{"compound": "CH3CH(CH3)N* → CH3C(CH3)N* + H* on the Al-terminated θ-CuAl2(001) surface", "method": "rev-vdW-DF2", "remark": "this method missed its lab check", "activation barrier from the adsorbed reactant [eV]": 1.02}
{"compound": "scission of surface-bound CH2NH2 into surface-bound CH2 and NH2 on the N/Ti termination of TiN(100)", "method": "r2SCAN+rVV10//rev-vdW-DF2", "remark": "the same calculation in rev-vdW-DF2 missed its lab check", "activation barrier from the adsorbed reactant [eV]": 1.42}
{"compound": "NH2(ads) → NH(ads) + H(ads) on Al-terminated γ-TiAl(110)", "method": "rev-vdW-DF2", "remark": "this method missed its lab check", "activation barrier from the adsorbed reactant [eV]": 0.92}
{"compound": "dissociation of adsorbed SiFI2 into SiI2* and F* on Si-terminated Mo3Si(110)", "method": "r2SCAN+rVV10//rev-vdW-DF2", "remark": "the same calculation in rev-vdW-DF2 missed its lab check", "activation barrier from the adsorbed reactant [eV]": 1.14}
{"compound": "HCOOH* dissociation to HCOO* + H* at the (111) surface of copper", "method": "r2SCAN+rVV10//rev-vdW-DF2", "remark": "the same calculation in rev-vdW-DF2 missed its lab check", "activation barrier from the adsorbed reactant [eV]": 0.58, "energy of the transition state relative to the gas-phase reactant [eV]": -0.04}
{"compound": "elementary step SiH3SiHSiH3* + * → SiH3SiH* + SiH3* on Si-terminated CoSi2(111)", "method": "r2SCAN+rVV10//rev-vdW-DF2", "remark": "the same calculation in rev-vdW-DF2 missed its lab check; a bond is so stretched that an adsorbate may be little more than its pieces; the saddle has no imaginary mode on a rigid slab", "activation barrier from the adsorbed reactant [eV]": 0.14}
{"compound": "Al(CH3)2Cl(ads) → Al(CH3)Cl(ads) + CH3(ads) on Mo(111)", "method": "r2SCAN+rVV10//rev-vdW-DF2", "remark": "the same calculation in rev-vdW-DF2 missed its lab check", "activation barrier from the adsorbed reactant [eV]": 0.50, "energy of the transition state relative to the gas-phase reactant [eV]": -3.28}
{"compound": "HCHO(a) → HCO(a) + H(a) on CoSi(100)-Co/Si", "method": "optB88-vdW//rev-vdW-DF2", "remark": "the same calculation in rev-vdW-DF2 missed its lab check", "activation barrier from the adsorbed reactant [eV]": 0.46, "energy of the transition state relative to the gas-phase reactant [eV]": -0.99}
{"compound": "the reaction CH3CHCHC* → CH2CHCHC* + H* on Al-terminated RuAl(100)", "method": "r2SCAN+rVV10//rev-vdW-DF2", "remark": "the same calculation in rev-vdW-DF2 missed its lab check; the barrier may be too low, as DFT didn't follow the whole path", "activation barrier from the adsorbed reactant [eV]": 1.40}
{"compound": "reaction Ti(N(CH3)2)(Cp)* → Ti(N(CH3)2)* + (Cp)* on Si-terminated C49-TiSi2(021) (axes a < c < b)", "method": "optB88-vdW//rev-vdW-DF2", "remark": "the same calculation in rev-vdW-DF2 missed its lab check", "activation barrier from the adsorbed reactant [eV]": 1.47}
{"compound": "CHCCHCHC(ads) → CCHCHC(ads) + CH(ads) on Ru(10-11)", "method": "RPBE//rev-vdW-DF2", "activation barrier from the adsorbed reactant [eV]": 0.62}
{"compound": "the reaction C2* → 2 C* on Ru/Si-terminated CsCl-type RuSi(110)", "method": "r2SCAN+rVV10//rev-vdW-DF2", "remark": "the same calculation in rev-vdW-DF2 missed its lab check; the surface itself rearranges; only an estimate, as no saddle converged", "activation barrier from the adsorbed reactant [eV]": 1.29}
{"compound": "transfer of one fluorine atom from adsorbed MoNF5 to the Mo/N-terminated β-Mo2N(001) surface to leave adsorbed MoNF4", "method": "rev-vdW-DF2", "remark": "this method missed its lab check", "activation barrier from the adsorbed reactant [eV]": 0.57}
{"compound": "CH3CO(ads) → CH3(ads) + CO(ads) on Ni(111)", "method": "rev-vdW-DF2", "remark": "this method missed its lab check", "activation barrier from the adsorbed reactant [eV]": 0.97}
{"compound": "the reaction SiF2I2* → SiFI2* + F* on Ni-terminated δ-Ni2Si(100) (axes b < a < c)", "method": "RPBE//rev-vdW-DF2", "remark": "the path may rise further; only an estimate, as no saddle converged; further bonds break past the saddle", "activation barrier from the adsorbed reactant [eV]": 0.33, "energy of the transition state relative to the gas-phase reactant [eV]": -0.12}
{"compound": "SiBr(a) → Br(a) + Si(a) dissociation step on the Si-terminated (112) facet of tetragonal WSi2", "method": "RPBE//rev-vdW-DF2", "activation barrier from the adsorbed reactant [eV]": 0.24}
{"compound": "Ta(HI)(NH)I* dissociation into Ta(NH)I* + HI* on the nitrogen-terminated (10-11) surface of ε-TaN", "method": "rev-vdW-DF2", "remark": "this method missed its lab check", "activation barrier from the adsorbed reactant [eV]": 0.13}
{"compound": "dissociation of adsorbed NH3 into adsorbed NH2 and H on CH2CHCH2-precovered Rh(111) (3.0 CH2CHCH2 per nm²)", "system": "lateral cell area: 1.01 nm²", "method": "RPBE//rev-vdW-DF2", "activation barrier from the adsorbed reactant [eV]": 1.34, "reverse activation barrier from the separately adsorbed products [eV]": 1.11, "energy of the transition state relative to the gas-phase reactant [eV]": 1.30, "energy of the transition state less that on the clean surface, both relative to the gas [eV]": 0.37}
{"compound": "dissociation of adsorbed C2H2 into CHC* and H* on Al-terminated Al3Ti(110)", "method": "optB88-vdW//rev-vdW-DF2", "remark": "the same calculation in rev-vdW-DF2 missed its lab check", "activation barrier from the adsorbed reactant [eV]": 1.05, "energy of the transition state relative to the gas-phase reactant [eV]": -1.17}
{"compound": "decomposition of adsorbed SiH3OC(CH3)(CHC(CH3)(O)) to adsorbed SiH2OC(CH3)(CHC(CH3)(O)) and an adsorbed hydrogen atom on the silicon-terminated (011) surface of PtSi (indexed with b < a < c)", "method": "RPBE//rev-vdW-DF2", "remark": "a lower, chelated state may have been missed", "activation barrier from the adsorbed reactant [eV]": 0.42}
{"compound": "the reaction CH3N(CH)CH3* → CH3N(C)CH3* + H* on Al/Co-terminated CoAl(110)", "method": "r2SCAN+rVV10//rev-vdW-DF2", "remark": "the same calculation in rev-vdW-DF2 missed its lab check; the saddle is mainly another motion than the bond's breaking; the slab's lower magnetic state isn't used", "activation barrier from the adsorbed reactant [eV]": 0.06}
{"compound": "BBB* -> B2* + B* on RhSi(011) with the MnP structure, Si-terminated, in the b < a < c setting", "method": "r2SCAN+rVV10//rev-vdW-DF2", "remark": "the same calculation in rev-vdW-DF2 missed its lab check", "activation barrier from the adsorbed reactant [eV]": 0.98}
{"compound": "dissociation of adsorbed CH3CH2CH3 into CH3CH2CH2* and H* on Al-terminated Al3Ta(110)", "method": "optB88-vdW//rev-vdW-DF2", "remark": "the same calculation in rev-vdW-DF2 missed its lab check", "activation barrier from the adsorbed reactant [eV]": 1.66, "energy of the transition state relative to the gas-phase reactant [eV]": 1.31}
{"compound": "CHCHCHC(a) → CHCHCC(a) + H(a) on IrAl(110)-Al/Ir", "method": "optB88-vdW//rev-vdW-DF2", "remark": "the same calculation in rev-vdW-DF2 missed its lab check", "activation barrier from the adsorbed reactant [eV]": 1.29}
{"compound": "dissociation of adsorbed Si3H8 into SiH3SiHSiH3* and H* on Si-terminated NiSi2(111)", "method": "optB88-vdW//rev-vdW-DF2", "remark": "the same calculation in rev-vdW-DF2 missed its lab check", "activation barrier from the adsorbed reactant [eV]": 0.55, "energy of the transition state relative to the gas-phase reactant [eV]": -0.09}
{"compound": "reaction Pt(acac)* → Pt(CH3C(O)CHC(CH2)O)* + H* on Pt(111)", "system": "acac: acetylacetonate", "method": "RPBE//rev-vdW-DF2", "activation barrier from the adsorbed reactant [eV]": 1.76}
{"compound": "Hf(NH2)I2(a) → Hf(NH2)I(a) + I(a) on HfN(100)-Hf/N", "method": "rev-vdW-DF2", "remark": "this method missed its lab check", "activation barrier from the adsorbed reactant [eV]": 0.08}
{"compound": "the reaction OH* → H* + O* on Ni/Si-terminated NiSi(111)", "method": "optB88-vdW//rev-vdW-DF2", "remark": "the same calculation in rev-vdW-DF2 missed its lab check", "activation barrier from the adsorbed reactant [eV]": 0.99}
{"compound": "cleavage of the acetylacetonate ligand from adsorbed Al(C2H5)(acac) on Al/Ni-terminated NiAl(110) (both fragments remaining adsorbed)", "system": "acac: acetylacetonate", "method": "RPBE//rev-vdW-DF2", "activation barrier from the adsorbed reactant [eV]": 1.28}
{"compound": "SiH4* → SiH3* + H* on F-precovered, Si-terminated tetragonal MoSi2(112) (14.5 F/nm²)", "system": "lateral cell area: 1.24 nm²", "method": "rev-vdW-DF2", "remark": "this method missed its lab check on clean surfaces' barriers; the surface itself rearranges; the layer has a lower arrangement that the search missed; the barrier may be too high, as the path starts above the reactants' lowest state; the saddle has no imaginary mode on a rigid slab; the layer rearranges into a higher form than its reference, and a lower one may exist; may include a further rebuilding of the surface", "activation barrier from the adsorbed reactant [eV]": 1.18}
{"compound": "the reaction SiCl3F* → SiCl3* + F* on Si-terminated NbSi2(10-12)", "method": "optB88-vdW//rev-vdW-DF2", "remark": "the same calculation in rev-vdW-DF2 missed its lab check; the saddle is mainly another motion than the bond's breaking", "activation barrier from the adsorbed reactant [eV]": 0.64, "energy of the transition state relative to the gas-phase reactant [eV]": 0.14}
{"compound": "W(C2H5)Cl4(ads) → WCl4(ads) + C2H5(ads) on W(110)", "method": "RPBE//rev-vdW-DF2", "remark": "only an estimate, as no saddle converged", "activation barrier from the adsorbed reactant [eV]": 0.63}